Compound & Symmetry & Case & Method & Remark & Result \\
\hline
baddeleyite-type hafnia & - & C-Mg pair (CO–MgHf), charge 0, spin 1, on the O site with 3 Hf at a mean 2.08 Å, about C1 symmetry, nucleus: O with 3 Hf at 2.13 to 2.18 Å and 1 Mg at 2.29 Å, 2.68 Å from the atom with the most spin & HSE06 hybrid DFT & the ground state is unsure & ¹⁷O principal hyperfine coupling constant (smallest in magnitude) -8.35 MHz; ¹⁷O HFC principal value A$_{ii}$ (second largest in magnitude) -8.89 MHz; oxygen-17 hyperfine interaction tensor eigenvalue farthest from zero -16.7 MHz; core contribution to the ¹⁷O Fermi contact term 2.09 MHz \\
amorphous indium gallium zinc oxide with an atomic ratio of In:Ga:Zn = 1:4:1 & - & Ga atom (bonded to 4 O; 3.20 Å from the defect) at interstitial H (charge -1; as a hydroxyl; nearest metals Ga at 2.3 Å, Ga at 2.4 Å, Ga at 2.6 Å, Ga at 2.7 Å and Ga at 2.8 Å) & r2SCAN meta-GGA & not checked against measurements; a learned potential made the glass; metals trap two of the electrons, and in HSE06 such forms are almost never as stable as charge +1; includes a lasting rearrangement of the glass; without the cell's charged background, about 0.2 eV higher per unit of positive charge; with the core hole its sign may differ & initial-state Ga 1s core-level binding energy shift relative to the Ga average in the defect-free film 0.31 eV; initial-state Ga 1s core-level binding energy shift relative to the same atom in the defect-free structure -0.05 eV \\
amorphous InGaZnO4 (cooled at 3 K/ps) & - & Zn atom (neighbours O at 2.00, 2.00, 2.19 and 2.28 Å; H at 1.59 Å; nearest metal Zn at 2.96 Å; 1.59 Å from the defect) at interstitial H (charge -1; as H on metal; nearest metals Zn at 1.6 Å, Ga at 1.7 Å, Zn at 3.0 Å, Ga at 3.2 Å and In at 3.3 Å) & r2SCAN meta-GGA & not checked against measurements; a learned potential made the glass; usually not the lowest form at this charge; without the cell's charged background, about 0.2 eV higher per unit of positive charge; with the core hole its sign may differ & initial-state Zn 1s core-level binding energy shift relative to the Zn average in the defect-free film 0.60 eV; initial-state Zn 1s core-level binding energy shift relative to the same atom in the defect-free structure 0.23 eV \\
α-cristobalite SiO$_2$(101) with a single-silanol density of 4.9 nm⁻² & - & band of the antisymmetric C-H stretch of CH3 bonded to Si (6 modes per cell) at the reacting site before the step O-SiMe3* + Si2Cl6 → O-Si(SiCl3)Cl2* + SiMe3Cl (earlier: SiMe3(NMe2) binds at O-H and loses NMe2 as HNMe2; SiCl3 = trichlorosilyl), 1.6 nm² cell & DFT (PBEsol) & - & average interatomic distance in the bonds that stretch 1.104 Å \\
diamond cubic silicon & - & Bi-N pair (Bi$_{Si}$–N$_{i}$), net spin 1 μB at charge +1 and 0 μB at charge 0 & HISS & such values missed their lab check & full width at half maximum of the emission band at 0 K for electron capture at charge +1 0.14 eV \\
ruthenium monosilicide & Pm$\bar{3}$m & under a constant hydrostatic tension of 2 GPa, in tension along [100], other stresses relaxed, stress and strain counted from the hydrostatic state & r2SCAN meta-GGA & - & enthalpy per atom at 1% tensile strain relative to zero strain 1.8 meV per atom; enthalpy per atom at 2.5% tensile strain relative to zero strain 10.6 meV per atom; enthalpy per atom at 5% tensile strain relative to zero strain 40.3 meV per atom; enthalpy per atom at 7.5% tensile strain relative to zero strain 84.6 meV per atom \\
Al(CH$_3$)$_3$_ad on the NiAl(110) facet terminated by both Al and Ni and already bearing PF$_3$ at a surface density of 3.2 nm⁻² & - & 0.94 nm² cell & RPBE//rev-vdW-DF2 & the same calculation in rev-vdW-DF2 missed its lab check on clean surfaces; it may split as it lands & adsorbate binding energy (negative = attractive) 1.26 eV; change in adsorbate binding energy from the clean surface (positive = weakened, negative = strengthened) 1.21 eV \\
monoclinic ZrO2(010) between TiN(001) electrodes with 5.5 more O per nm² & - & O atom (bonded to 1 Ti at 1.92 Å and 2 Zr at 2.02 to 2.27 Å; 2.8 Å from the defect's centre; 2.1 Å into the monoclinic ZrO2(010) from the electrode's outer plane) at C on N's site (in the electrode's outer plane) in a stack & PBEsol ΔSCF on r2SCAN geometries & atoms' shifts narrowly missed their lab check; one small model of the interface & O 1s CLS vs. the same atom with the defect absent -0.06 eV; initial-state term of ΔE$_B$(O 1s) relative to the same atom in the defect-free model -0.11 eV; final-state contribution to the O 1s core-level shift relative to the same atom without the defect 0.05 eV \\
hydroxylated α-Al$_2$O$_3$(0001) surface with 15.3 bridging OH groups per nm² & - & C atom (in a molecule with no bond to the surface; bonded to H, 2 C and Zr; one of 5 alike) of intact adsorbed ZrCp(NMe2)3, coverage 0.73 per nm² & r2SCAN ΔSCF on r2SCAN+rVV10 geometries & not checked against measurements & core-level C 1s binding-energy shift relative to C bonded to H, 2 C and Zr in gaseous ZrCp(NMe2)3 -0.97 eV; initial-state part of the C 1s shift (relative to C bonded to H, 2 C and Zr in gaseous ZrCp(NMe2)3) -0.28 eV; final-state (screening) part of the C 1s shift (relative to C bonded to H, 2 C and Zr in gaseous ZrCp(NMe2)3) -0.69 eV \\
reaction of SiHI$_2$NH$_2$ with NH$_3$ to form SiI$_2$(NH$_2$)$_2$ and H$_2$ in the gas phase & - & - & ωB97X-D3(BJ) & - & newly formed Si–N bond distance in product 1 1.69 Å; Si–N Mayer bond order in the first product (new bond) 1.33; Hirshfeld charge q(Si) in the first product 0.34 e; H–H bond distance (new bond, second product) 0.76 Å; H–H Mayer bond order (newly formed bond, second product) 1.00 \\
otherwise bare InP(110) & - & reaction Al(CH3)2* → AlCH3* + CH3(g) (desorption of a radical) at a surface P atom, 1.47 nm² cell & RPBE//r2SCAN+rVV10 & not checked against measurements & desorption energy (E$_{des}$) 2.25 eV \\
beta-gallium(III) oxide & C2/m & Zn-Li pair (Zn$_{Ga}$–Li$_{i}$), charge +1, spin 1/2, on the Ga site with 4 O at a mean 1.84 Å, about C1 symmetry, nucleus: Zn with 4 O at 1.85 to 2.02 Å and 1 Li at 2.27 Å, part of the defect, 1.92 Å from the atom with the most spin & HSE06 hybrid DFT & the isotropic part lacks core polarization & principal component of A(⁶⁷Zn) with the smallest absolute value -12.8 MHz; ⁶⁷Zn principal hyperfine coupling constant (intermediate in magnitude) -12.9 MHz; principal component of A(⁶⁷Zn) with the largest absolute value -16.4 MHz \\
splitting of surface-bound CH$_2$NH into surface-bound CH$_2$ and NH on the Si-terminated (210) face of HfSi (b shortest, a longest) & - & - & harmonic transition-state theory on r2SCAN+rVV10//rev-vdW-DF2 & the same calculation in rev-vdW-DF2 missed its lab check on barriers & log10 k$_{fwd}$ (s⁻¹) at 200 °C 0.1; log10 k$_{fwd}$ (s⁻¹) at 300 °C 2.5; log10 k$_{fwd}$ (s⁻¹) at 400 °C 4.2; base-10 logarithm of the per-site reverse rate constant in s⁻¹ at 300 °C and unit coverages -9.3; log10 of the reaction probability per incident gas molecule at 300 °C 0.0 \\
HZO & Pc & La-on-Hf substitution (LaHf), net spin 2 μB at charge +1 and 1 μB at charge 0 & HSE06 hybrid DFT & the same atoms are lower as another defect; from an extrapolated curve; such values missed their lab check & reorganization energy in charge state +1, from the optimized geometry of charge state 0 1.07 eV; Huang-Rhys parameter for charge state +1, from the relaxed geometry of charge state 0 32 \\
HCHO(ads) → HCO(ads) + H(ads) on Ru(0001) with 1.3 nm⁻² of preadsorbed 2,4-dimethylpentadienyl & - & 1.59 nm² cell, dmpd: 2,4-dimethylpentadienyl & harmonic transition-state theory on r2SCAN+rVV10//rev-vdW-DF2 & the same calculation in rev-vdW-DF2 missed its lab check on clean surfaces' barriers & log10 k$_{fwd}$ (s⁻¹) at 200 °C 11.8; log10 k$_{fwd}$ (s⁻¹) at 300 °C 12.1; log10 k$_{fwd}$ (s⁻¹) at 400 °C 12.3 \\
amorphous Al$_2$O$_3$ on an amorphous SiO$_2$ substrate & - & Si atom (bonded to 4 O at 1.56 to 1.77 Å; 2.6 Å from the defect's centre; 3.9 Å into the amorphous SiO2 from the interface) at an O vacancy (charge +2; 4.8 Å into the amorphous SiO2 from the interface) in a stack & r2SCAN ΔSCF on HSE06 geometries & atoms' shifts narrowly missed their lab check; one small model of the interface; atoms move off their sites; the frozen core made Si's shifts 12% too large in test molecules & Si 2p CLS vs. the same atom with the defect absent 1.78 eV \\
Y-substituted AlN in the layered hexagonal phase, kept flat, with Y at 33.3% cation-site occupancy & - & clamped to the wurtzite phase's (0001) plane at +2% biaxial strain, one quasi-random Al32Y16N48 cell & DFT (PBEsol) & not checked against measurements & ΔE relative to the wurtzite film 197.9 meV per formula unit \\
BN & F-43m & Si on B's site next to a vacancy of N, charge 0, spin 1, about C3v symmetry, nucleus: N with 4 B at 1.56 to 1.58 Å, 3.39 Å from the atom with the most spin, mean of 3 alike & DD-PBE0 on HSE06 geometries & - & isotropic hyperfine parameter A$_{iso}$ of ¹⁴N -0.87 MHz; ¹⁴N anisotropic hyperfine constant b (A∥ = a + 2b) 0.38 MHz; net spin within the atom's Voronoi cell 0.003 electrons \\
net reaction W(C6H6)2(gas) + 6 (CH3)2NNH2(gas) → W(solid) + 6 CH3NCH2(gas) + 6 HCN(gas) + 6 CH4(gas) & - & - & optB88-vdW//rev-vdW-DF2 & this method missed its lab check, putting depositions too far uphill & reaction energy (electronic) 1.45 eV; Gibbs reaction energy at 200 °C, all gases at 1 bar each -8.52 eV; Gibbs reaction energy at 300 °C, all gases at 1 bar each -10.33 eV; Gibbs reaction energy at 400 °C, all gases at 1 bar each -12.13 eV \\
amorphous indium gallium zinc oxide with an atomic ratio of In:Ga:Zn = 1:3:6 & - & O atom (bonded to 1 Ga and 3 Zn; to 1 Ga and 2 Zn without the defect; 2.61 Å from the defect) at an O vacancy (charge +2; the missing O was bonded to 1 In and 3 Zn; nearest metals Zn at 2.2 Å, Zn at 2.2 Å, Zn at 2.3 Å, In at 2.4 Å and Zn at 3.0 Å) & r2SCAN meta-GGA & not checked against measurements; a learned potential made the glass; includes a lasting rearrangement of the glass; without the cell's charged background, about 0.2 eV higher per unit of positive charge; with the core hole its sign may differ & initial-state O 1s core-level binding energy shift relative to the O average in the defect-free film 0.16 eV; initial-state O 1s core-level binding energy shift relative to the same atom in the defect-free structure 0.51 eV \\
interstitial H near the Si(001)/Si$_4$O$_5$N$_2$ interface & - & 1.3 Å into the Si from interface 1, bonded to 1 N at charge +1, bonded to 1 Si at charge -1, Fermi level at the VBM of Si, against H2 molecules & HISS & one site in one model; its depth differs with its charge; not checked against measurements & defect formation energy in charge state +1 -0.41 eV \\
SiO$_2$ on pseudomorphic Si$_{0.75}$Ge$_{0.25}$(001) with the in-plane lattice constant of Si & - & Si dangling bond (backed by two Si and one Ge, a model of the Pb1 centre) with added Br near the interface, 1.0 Å into the Si0.75Ge0.25 from interface 1 & HSE06 hybrid DFT & one site in one model; its depth differs with its charge & net spin polarization N↑ − N↓ in charge state 0 0.00 μB; Br–Si bond length, the shortest bond of the Br atom, in charge state 0 2.248 Å; intrinsic atomic orbital charge, Br atom, q = 0 -0.15 e \\
RhAl & Pm-3m & randomly placed F atoms on Rh sites, 6.1 per 100 lattice sites, or 12% of the Rh sites & r2SCAN on PBEsol geometries & many defects may have changed form on relaxing & density of states at the Fermi level 0.20 states/(eV atom) \\
amorphous Ga-Zn oxide (Ga:Zn = 5:1) & - & O atom (bonded to 2 Ga and 1 Zn; 3.66 Å from the defect) at interstitial H (charge -1; as a hydroxyl; nearest metals Ga at 2.4 Å, Ga at 2.6 Å, Ga at 2.7 Å, Zn at 3.0 Å and Ga at 3.2 Å) & HSE06 on r2SCAN geometries & such values missed their lab check; a learned potential made the glass; metals trap two of the electrons; the sign means little, as η is near 1 & ¹⁷O quadrupole coupling constant (C_Q) -2.79 MHz \\
silicon carbodiimide nitride & Aea2 & vanadium-on-C substitution & DD-RSH-CAM & - & d$_{NN}$(V–N) at q = -1 1.69 Å; off-center displacement of V (charge state -1) 1.12 Å; d$_{NN}$(V–N) at q = -2 1.71 Å; off-center displacement of V (charge state -2) 1.15 Å; d$_{NN}$(V–N) at q = -4 1.72 Å; off-center displacement of V (charge state -4) 1.16 Å \\
zinc-blende gallium(III) arsenide & - & interstitial Pt (Pt$_{i}$), charge +1, spin 1/2, about C1 symmetry, nucleus: As with 1 Pt at 2.36 Å and 3 Ga at 2.44 to 2.75 Å, with the most spin & PBEsol on HSE06 geometries & the isotropic part lacks core polarization; in a test radical the isotropic part was over 25% off the all-electron value & isotropic part of the ⁷⁵As hyperfine interaction 22.8 MHz; ⁷⁵As dipolar hyperfine coupling A$_{dip}$ (A∥ = A$_{iso}$ + 2A_dip) 101 MHz \\
polar orthorhombic (Pca21) ZrO2 with uncompensated vacancies on 3.12% of the O sites & - & (111) film at 0% biaxial strain, Zr32O62 cell, uniform polarization reversal with the polar and spacer layers swapping roles & DFT (PBEsol) & the same calculation in r2SCAN+rVV10 missed its lab check; real films switch at far lower fields & intrinsic E$_c$ from the steepest slope of the path (forward) 11.4 MV/cm; intrinsic coercive field from max. dE/dP along the path, backward switching 8.0 MV/cm \\
hydroxylated anatase TiO2(001), with 4.7 terminal OH per nm² & - & reaction (O)2Ti(OiPr)2* + H2O → (O)2Ti(OH)(OiPr)* + iPrOH (co-reactant's ligand exchange; following O-H* + Ti(OiPr)4 → O-Ti(OiPr)3* + iPrOH and then O-H* + O-Ti(OiPr)3* → (O)2Ti(OiPr)2* + iPrOH; the grafted Ti is bonded to two O of the surface), 1.28 nm² cell & HSE06-D3(BJ)//r2SCAN+rVV10 & r2SCAN+rVV10 missed its lab check on barriers & activation barrier from the adsorbed state 0.41 eV; ΔE‡ measured from the infinitely separated reactants -0.16 eV; reverse reaction barrier relative to the adsorbed product state 0.21 eV; overall activation energy, largest rise from any state to a later one, with desorption included 0.90 eV \\
Ir_5/m-WO$_3$(001) (clean surface) & - & unreacted with the surface & r2SCAN+rVV10 & this method missed its lab check; the flat form isn't level & heaped or upright minus flat-lying energy difference -1.16 eV \\
N diffusion along the Σ7 (321)[-111] symmetric tilt grain boundary in bcc Mo & - & - & r2SCAN meta-GGA & this method missed its lab check & substitutional nitrogen energy relative to the most stable nitrogen state there 1.30 eV; energy penalty for interstitial occupancy by N relative to its most stable state there 0.00 eV \\
the reaction Ti(N(CH3)2)2Cl2(g) + 6 SiH3Cl(g) → TiSi2(s) + 4 SiH2Cl2(g) + 2 CH3NCH2(g) + 6 H2(g) & - & - & ωB97M-V with measured sublimation enthalpies and rev-vdW-DF2's formation energy of the solid & this method missed its lab check & reaction enthalpy ΔH at T = 298 K 1.18 eV \\
carbon on the oxygen site near the interface of a-SiO$_2$ on a-InGaZnO$_4$ & - & 1.7 Å into the amorphous InGaZnO4 from interface 1 & r2SCAN meta-GGA & one site in one model; one charge is only metastable; the glass itself may hold the carrier; includes a wider rearrangement of the stack; an unsure charge correction; the same calculation in HSE06 missed its lab check & E$_t$ − E$_v$ (+4/+2), a-InGaZnO$_4$ 1.94 eV \\